Calculated properties

formula & system & method & remark & result \\
\hline
alpha-Bi$_{2}$Se$_{3}$ & Sn$_{Se}$, 6c site, 3-fold coordinated by bismuth, average site–Bi distance 2.85 Å & DD-RSH-CAM & spin-orbit coupling matters here, and is left out; a less sure level; a charge may not be stable; this method missed its lab check & trap level E$_{t}$ − E$_{v}$ (−/0) 0.72 eV; trap depth E$_{c}$ − E$_{t}$ (−/0) 0.03 eV \\
added Ag atom in a-Pd$_{80}$Si$_{20}$ & inserted into the largest voids, then relaxed, average over sites & r2SCAN & a learned potential made the glass & Bader charge of Ag at rest 0.10 e; V$_{B}$(Ag), relaxed site 15.5 Å³; Ag magnetic moment at the energy minimum 0 μ_B; first-neighbour distance of the Ag atom at its local energy minimum 2.60 Å \\
zinc blende AlN doped with 16.7% Fe on the cation sites & fully relaxed Al$_{40}$Fe$_{8}$N$_{48}$ supercell, one special quasi-random structure & r2SCAN+rVV10 & the same calculation in HSE06 missed its lab check; an electronic state is unsure & calculated energy band gap (counting any defect levels) 0.70 eV \\
hydroxylated wurtzite ZnO(10-10), with 3.0 terminal OH, 3.0 bridging OH and 3.0 H2O per nm² & etch step *Zn + *OH + HF(g) + HF(g) → *Zn-F + HF(g) + H2O(g) (HF turning OH into H2O, with a second HF as the proton's relay), 1.34 nm² supercell & RPBE//r2SCAN+rVV10 & not checked against measurements & pre-reaction coadsorption energy of the two molecules (negative values indicate binding) -0.39 eV; ΔE$_{rxn}$ with reactants and products at infinite separation -0.39 eV; final-state energy relative to the separated reactants (products still adsorbed) -1.05 eV; ΔE$_{des}$ for removal of both gas-phase products 0.66 eV \\